First-principles data

formula	theory	remark	rate per path of hopping in the easiest direction (25 °C) [s⁻¹]
single W adatom on the Cu(111) surface whose outermost layer is one-quarter Ge	transition-state theory on RPBE	not checked against measurements; the adatom is metastable, as it's lower once it enters or rearranges the surface; functionals disagree on its spin; the added element's arrangement is assumed; the prefactor is assumed, and may be tenfold off	1.5e+11